Calculations on NaZr2N3 in P-3m1 with HSE06 yield a net magnetic moment μ of 0.00 μB/atom.
Calculations on SnC2NH8I3 in P1 with optB86b-vdW yield a net magnetic moment μ of 0.00 μB/atom.